Computed values

[DFT (r2SCAN)] SrCaSn2O6 [No. 31]: modulus of rigidity (G) = 86.6 GPa, elastic modulus = 221 GPa, Poisson ratio = 0.27, calculated density = 5.96 g cm⁻³, bulk modulus under hydrostatic loading = 163 GPa, Ranganathan–Ostoja-Starzewski anisotropy index = 0.02
[DFT (r2SCAN)] Ca12Cu6Al [No. 204]: K0 = 28 GPa